{"compound": "CH3CH2CH2 adsorbed on Si-terminated NbSi2(10-12)", "method": "rev-vdW-DF2", "net Bader charge of the adsorbate [e]": -0.65, "ΔΦ (after minus before adsorption) at one adsorbate per 1.53 nm² [eV]": -0.39, "harmonic ν_max of the adsorbate [1/cm]": 3012}
{"compound": "the aqueous equilibrium [Ce(HO2)(H2O)7]³⁺ + HO2⁻ ⇌ [Ce(HO2)2(H2O)5]²⁺ + 2 H2O", "system": "ligand, in any protonation state: peroxide", "method": "ωB97M-V/SMD//B3LYP-D4 with 12 explicit outer waters", "remark": "this method missed its lab check; the method's mean absolute error on like measurements is 1.8 log units", "log10 of the association constant at 25 °C": 11.0, "standard Gibbs energy of reaction (Δ_rG°) at 25 °C [kJ mol⁻¹]": -62.6}
{"compound": "the sublimation Ga2(C7H13N2)2(Me)4(s) → Ga2(C7H13N2)2(Me)4(g) (C7H13N2 has SMILES CC(C)[N-]C1=NCCC1)", "system": "molecular crystal, space group P21/c, 2 formula units per primitive cell, hypothetical packing copied from the Al analogue", "method": "rev-vdW-DF2", "remark": "this method missed its lab check on differences between like compounds; probably too high, as the crystal has no thermal expansion or disorder", "molar entropy of sublimation at T = 298 K and p = 1 bar [J/(mol K)]": 252}
{"compound": "otherwise H-terminated 4H-SiC(000-1) with bilayer steps", "system": "reaction Si2H6(g) → SiH3* + SiH3* (dissociative adsorption) at two neighbouring atoms of a step's edge (bare Si and bare Si), 2.62 nm² cell", "method": "rev-vdW-DF2//r²SCAN+rVV10", "remark": "not checked against measurements; a structure isn't fully relaxed; its electronic state is in doubt", "reaction energy ΔE, separated reactants → product [eV]": -2.70}
{"compound": "α-alumina", "space_group": "R-3c", "system": "Cr_Al, in its lowest form at each charge", "method": "DD-r²SCAN", "remark": "not checked against measurements", "relaxation volume at charge +1, Fermi level at the top of the valence band [Å^3]": 1.9, "charge-state +1 relaxation volume, Fermi level pinned to the conduction band edge [Å^3]": 9.9}
{"compound": "rutile-phase TiO2", "system": "(100) film strained 50% of the way to the lattice of RhO2, space group Pnn2, the ideal rutile cell's axes", "method": "PBEsol", "remark": "the same calculation in r2SCAN+rVV10 missed its lab check; functionals disagree on whether it's polar; the cell is polar, so this may be a frozen ferroelectric's response; r2SCAN+rVV10 missed a lab check of how strain shifts anatase's soft mode; undoped rutile TiO2 comes out much too soft", "soft phonon frequency for polarization along a [1/cm]": 127, "frequency of the b-polarised soft phonon [1/cm]": 135, "soft-mode wavenumber along c [1/cm]": 151, "fractional soft-mode contribution to ε_ion along a": 0.98, "relative weight of the soft mode in the phonon part of the permittivity (E ∥ b)": 0.97, "soft-mode share of the c-axis lattice permittivity": 0.99}
{"compound": "α-quartz silica", "space_group": "P3221", "system": "N_O-Ge_Si associate, charge +1, spin 1, about C1 symmetry", "method": "PBEsol on HSE06 geometries", "total spin-up minus spin-down population of the Ge atoms [electrons]": 0.00, "total spin-up minus spin-down population of the N atoms [electrons]": 1.62, "total spin-up minus spin-down population of the O atoms [electrons]": 0.38, "total spin-up minus spin-down population of the Si atoms [electrons]": 0.00}
{"compound": "the gas-phase reaction [SnEt2]2 → 2 SnEt2", "method": "ωB97M(2)//PBE0-D3(BJ)", "298 K dissociation enthalpy [kJ mol⁻¹]": 130.1}
{"compound": "vacant O site with H and F introduced, near the interface of amorphous Al2O3 on amorphous InGaZnO4", "system": "2.4 Å into the amorphous InGaZnO4 from interface 1", "method": "HSE06", "remark": "one site in one model; not checked against measurements", "binding energy (positive if bound) relative to a free H atom and a free F atom (charge 0 before and after) [eV]": 7.38}
{"compound": "Fe-for-Pt substitution in a freestanding 1T-phase PtSe2 monolayer", "method": "HSE06", "remark": "a hybrid suits the metal reservoir poorly; not checked against measurements", "formation energy when neutral (from bcc Fe and fcc Pt) [eV]": 0.98}
{"compound": "reaction Ni(tmeda)Cl* → Ni(tmeda)* + Cl* on Ni/Si-terminated NiSi(111)", "system": "tmeda: tetramethylethylenediamine", "method": "rev-vdW-DF2", "remark": "this method missed its lab check; no saddle, as the path falls straight to the products", "energy barrier of the proposed pathway from the adsorbed reactant [eV]": 0.00}
{"compound": "gas-phase dissociative electron attachment e⁻ + ZnEt(NMe2) → Zn(NMe2) + C2H5⁻", "method": "PBE0-D3(BJ)//ωB97X-D3(BJ)", "remark": "not checked against measurements", "minimum energy thermochemically required for the reaction at 0 K [eV]": 3.23}
{"compound": "Os", "space_group": "P63/mmc", "system": "free-standing 3.02 nm thick (0001) film, 14 atomic layers, 300 K, current along [1-100]", "method": "r2SCAN", "remark": "not checked against measurements", "ballistic conductance per unit width G/W [G₀/nm]": 47.1, "G_ballistic/A [×10¹⁵ S/m²]": 1.21, "ballistic conductance per unit area relative to bulk": 1.07, "ratio of electrical conductivity to that of the bulk for a common constant relaxation time": 0.986}
{"compound": "conversion of adsorbed N(CH3)2 and adsorbed oxygen into adsorbed CH3NCH2 and adsorbed OH on W(110)", "method": "harmonic transition-state theory on RPBE//rev-vdW-DF2", "log10 of the forward rate coefficient in s⁻¹ per surface site at 200 °C, for unit coverages of the reactants": -1.3, "log10 of the forward rate coefficient in s⁻¹ per surface site at 300 °C, for unit coverages of the reactants": 1.1, "log10 of the forward rate coefficient in s⁻¹ per surface site at 400 °C, for unit coverages of the reactants": 2.8, "300 °C reverse rate constant per site at unit coverages, log10(k/s⁻¹)": 4.7}
{"compound": "metal–ferroelectric–metal stack (P4mm KNbO3 (001) film, IrAl (001) electrodes with Ir termination, short-circuited)", "system": "17 cation planes thick, ending in KO, CsCl-type IrAl strained to fit the film, abrupt single-domain model", "method": "TASK on r²SCAN+rVV10 geometries", "remark": "the same calculation in HSE06 missed its lab check; the electrode is strained by up to 6.1%; sensitive to the k-mesh; carriers spilled into the film in r2SCAN+rVV10, so barriers and fields reflect a pinned band edge, not the interface", "electron barrier Φ_e at the interface with negative bound polarization charge [eV]": 0.68, "Schottky barrier for electrons Φ_Bn (P toward the contact) [eV]": -0.27, "p-type Schottky barrier with polarisation pointing away from the interface [eV]": 1.76, "hole injection barrier at the electrode to which the polarization points [eV]": 2.71}
{"compound": "bare TiN(100) surface", "system": "reaction iPrOH → C3H7O* + H* (by C-H scission, on the surface's metal atoms; iPrOH = isopropanol), 1.16 nm² cell", "method": "r²SCAN+rVV10", "remark": "not checked against measurements", "reaction energy from the separated reactants to the adsorbed products, with the surface annealed [eV]": -0.39}
{"compound": "Si(100)-(2×1), with one H on each dimer atom, carrying the product of Si-H* + RuCpEt(CO)2 → Si-RuEt(CO)2* + CpH", "system": "reaction RuEt(CO)2* + H2 → RuH(CO)2* + C2H6 (with further changes of bonds), 1.18 nm² cell, gas at 10 Pa", "method": "transition-state theory on r²SCAN+rVV10", "remark": "not checked against measurements; a lower path may exist; includes a rearrangement of the surface", "Arrhenius activation energy for reaction from the adsorbed state (250 °C) [eV]": 0.75, "lg(A/s⁻¹) for the forward reaction of the adsorbed reactant, T = 250 °C": 13.0, "log10(k/s⁻¹) from the adsorbed state at 250 °C": 5.8}
{"compound": "regular Si-O bond near the interface of SiO2 on Si0.5Ge0.5(001) strained to Si", "system": "0.6 Å into the Si0.5Ge0.5 from interface 1, total charge 0, reaction: Si-O + H2 → Si-H + H-O", "method": "r²SCAN+rVV10 + transition-state theory with a kT/h prefactor", "remark": "one path at one site in one model; the reactants have a lower arrangement; not checked against measurements", "decadic logarithm of the forward rate constant in 1/s, corrected for zero-point energy, at 125 °C": -16.5, "decadic logarithm of the forward rate constant in 1/s, corrected for zero-point energy, at 400 °C": -4.2}
{"compound": "niobium", "space_group": "Im-3m", "system": "impurity-diffusion jump of one rhenium atom into a neighboring niobium vacancy, 2.86 Å jump with fractional vector 0.5, 0.5, 0.5", "method": "PBEsol", "remark": "not checked against measurements", "energy barrier E_b [eV]": 1.44}
{"compound": "amorphous In-Ga-Zn oxide (In:Ga:Zn = 1:1:4)", "system": "In atom (bonded to 5 O; 2.87 Å from the defect) at interstitial H (charge -1; as H on metal; nearest metals Zn at 1.6 Å, Zn at 1.8 Å, In at 2.9 Å, Zn at 3.0 Å and In at 3.3 Å)", "method": "r2SCAN", "remark": "not checked against measurements; a learned potential made the glass; usually not the lowest form at this charge; without the cell's charged background, about 0.2 eV higher per unit of positive charge; with the core hole its sign may differ", "initial-state chemical shift of the In 1s binding energy from its mean in the defect-free film [eV]": -0.30, "In 1s binding energy shift in the initial-state approximation, relative to the same atom without the defect [eV]": 0.12}
{"compound": "pristine Mo(110)", "system": "reaction HfCl4 → HfCl3* + Cl* at a full inhibitor layer of acetic acid (bound by AcOH → C2H3O* + O* + ½ H2; 3.9 per nm²), less one molecule per cell,, 1.54 nm² cell", "method": "rev-vdW-DF2//r²SCAN+rVV10", "remark": "not checked against measurements", "reaction energy to the adsorbed products, relative to the separated reactants [eV]": -2.42}
{"compound": "aluminum arsenide", "system": "Ta_Al, neutral, 2 unpaired electrons, 1e20 defects/cm³", "method": "PBEsol (partly with r²SCAN force constants) + T-matrix and Boltzmann transport", "remark": "the same calculation in r2SCAN missed its lab check; leaves out scattering by the defect's spin or reorientation", "lattice contribution to the thermal conductivity at 200 K [W/m-K]": 33.3, "lattice contribution to the thermal conductivity at 400 K [W/m-K]": 20.1, "lattice contribution to the thermal conductivity at 600 K [W/m-K]": 14.4}
{"compound": "substitutional N at the O site in amorphous InGaZnO4", "system": "at an O site originally bonded to Ga at 1.86 Å, In at 2.17 Å, Zn at 2.18 Å, Zn at 2.19 Å, Fermi level at the conduction band minimum, against ½N2 and ½O2", "method": "DD-PBE0", "remark": "a learned potential made the glass; not checked against measurements, and a related check on crystals missed; one site in one model", "energy required to form the defect in charge state +1 [eV]": 5.29, "energy required to form the defect in charge state -1 [eV]": 3.39}
{"compound": "wz-Al0.75Sc0.25N with a cation-site La concentration of 8.33%", "system": "(0001) film at -1% biaxial strain, one quasi-random Al32Sc12La4N48 cell", "method": "r²SCAN+rVV10", "crystal density [g/cm^3]": 3.848, "ω_eff,⊥ of the polar phonons (⊥ c) [1/cm]": 558, "effective polar phonon frequency for E ∥ c [1/cm]": 458}
{"compound": "the gas-phase oxidative addition Ru(dmbd)(CO)2 + CH4 → RuH(dmbd)(CH3)(CO)2", "system": "dmbd: 2,3-dimethylbutadiene", "method": "transition-state theory with Eckart tunneling on PW6B95-D3(BJ)//ωB97X-D3(BJ)", "remark": "the same calculation in ωB97M-V missed its lab check on rates; may be far slower at low pressure", "log10(k_∞/cm³ molecule⁻¹ s⁻¹) at 100 °C": -23.8, "log10(k_∞/cm³ molecule⁻¹ s⁻¹) at 200 °C": -21.6, "log10(k_∞/cm³ molecule⁻¹ s⁻¹) at 300 °C": -20.1, "log10(k_∞/cm³ molecule⁻¹ s⁻¹) at 400 °C": -19.1}
{"compound": "amorphous form of Ga2O3", "system": "Ga atom (neighbours O at 1.82, 1.92, 1.94 and 1.95 Å; H at 1.77 Å; nearest metal Ga at 3.10 Å; 1.77 Å from the defect) at interstitial H (charge 0; as H on metal; nearest metals Ga at 1.8 Å, Ga at 2.3 Å, Ga at 2.7 Å, Ga at 3.0 Å and Ga at 3.0 Å)", "method": "r2SCAN", "remark": "a learned potential made the glass; this method's Ga and In couplings were 30 to 70% too small in two measured radicals; the isotropic part lacks core polarization; this form is never the stable one in HSE06", "isotropic hyperfine parameter for ⁶⁹Ga [MHz]": -93.0, "⁶⁹Ga principal HFCC (smallest in magnitude) [MHz]": -67.0, "⁶⁹Ga hyperfine principal value (intermediate in magnitude) [MHz]": -105, "largest-magnitude ⁶⁹Ga A-tensor principal component [MHz]": -108}
{"compound": "elementary step *SiCl2F2 → *SiCl2F + *F on the Si/Ti-terminated (131) facet of TiSi2 (C54 structure, a < b < c)", "method": "RPBE//rev-vdW-DF2", "remark": "not checked against measurements", "ΔE_rxn (species adsorbed separately) [eV]": -1.64}
{"compound": "a-In–Ga–Zn–O with cation ratio In:Ga:Zn = 5:1:6", "system": "O atom (neighbours Zn at 1.98 Å (which has 4 O), In at 2.07 Å (4 O), Zn at 2.09 Å (4 O), Zn at 2.13 Å (4 O); 2.54 Å from the defect) at an O vacancy (charge +2; the missing O was bonded to 2 In and 2 Zn; nearest metals In at 2.5 Å, Zn at 2.6 Å, Zn at 2.6 Å, Zn at 2.6 Å and In at 2.7 Å), 1 eV broadening, energy scale calibrated to ZnO's measured peak", "method": "r²SCAN with a full core hole", "remark": "not checked against measurements; a learned potential made the glass", "O K-edge XAS peak cross-section (1st of 5 peaks) [Mb]": 0.99, "O K-edge XAS peak cross-section (peak 2 of 5) [Mb]": 0.90, "σ_peak (O K-edge XAS, peak 3 of 5) [Mb]": 0.67, "O K-edge absorption cross section at the 4th of 5 peaks [Mb]": 0.53, "O K-edge absorption cross section at the 5th of 5 peaks [Mb]": 0.56}
{"compound": "calcium-doped Hf0.5Zr0.5O2 in the polar Pca2_1 phase, Ca on 3.12% of cation sites with compensating V_O on 1.56% of O sites", "system": "(001) film at -1% biaxial strain, one quasi-random Zr16Hf15CaO63 cell, single domain, axis 1 the long one and 3 along the polarization as counted from fluorite", "method": "LDA", "remark": "not checked against measurements", "elastic stiffness constant C11 [GPa]": 424, "elastic stiffness constant C22 [GPa]": 396, "elastic stiffness constant C33 [GPa]": 403, "elastic stiffness constant C23 [GPa]": 145, "elastic stiffness constant C13 [GPa]": 147, "elastic stiffness constant C12 [GPa]": 190}
{"compound": "isolated C⁰–I⁰ atom pair", "system": "lowest electronic state found, relative to the separate atoms", "method": "scalar-relativistic CCSD(T)", "remark": "not checked against measurements", "potential energy of interaction with the atoms 1.8 Å apart [eV]": -2.242, "potential energy of interaction with the atoms 2 Å apart [eV]": -2.821}
{"compound": "HfO2(-111) (monoclinic, clean surface)", "system": "Cl atom (in Cl2Hf; bonded to Hf) of the adsorbed product of the step HfCl3* → HfCl2* + Cl* (earlier: HfCl4 dissociates at its bond to Cl), coverage 0.76 per nm²", "method": "HSE06 ΔSCF on r²SCAN+rVV10 geometries", "remark": "its lab check passed, but had no case like this; the product may have lower forms", "BE(Cl 2p3/2) relative to E_vac of the surface prior to adsorption (single-line experimental calibration) [eV]": 203.84}
{"compound": "zinc-blende BP", "space_group": "F-43m", "system": "F on P's site, neutral, F relaxed off the site", "method": "r²SCAN + T-matrix and Boltzmann transport", "remark": "this method missed its lab check", "lattice thermal conductivity κ_L (300 K, 1e17 defects/cm³) [W/m-K]": 469, "300 K lattice thermal conductivity at a defect density of 1E18 cm-3 [W/m-K]": 440, "lattice thermal conductivity at room temperature for a defect concentration of 1 × 10¹⁹ cm⁻³ [W/m-K]": 322, "lattice thermal conductivity at room temperature for a defect concentration of 1 × 10²⁰ cm⁻³ [W/m-K]": 139, "κ_lat(300 K) at a defect concentration of 1×10²¹ cm⁻³ [W/m-K]": 47.5}